Calculated properties

LAK on r2SCAN geometries run on amorphous InGaZnO4 of low density (5.53 g/cm³), O atom (bonded to 1 In, 1 Ga and 1 Zn at 1.83 to 2.07 Å), defect-free, quenched sample 6 (remark: such values missed their lab check; a learned potential made the glass) finished: ¹⁷O quadrupole coupling constant (C_Q) = 4.71 MHz